First-principles data

Cu (Fm-3m, cubic), decohesion at a (100) layer of ruthenium atoms substituting for copper, 3.92 Ru atoms/nm² (1 per 4 primitive surface cells), charge-neutral supercell, cleaved between atomic layers 1.79 Å apart
functional: r²SCAN+rVV10 on r²SCAN geometries
remark: the same calculation in r2SCAN missed its lab check
segregation energy per Ru atom from the bulk to the relaxed fracture surface (negative for an embrittler): 0.51 eV
relative shift of the relaxed separation work from the pure-crystal value: 7.9 %